Within r2SCAN, LiY2Cu2 [P4/mbm] (at 8 GPa) (remark: doubtful) is found to have a density of states within about 0.2 eV of the Fermi level of 0.701 states/eV per atom.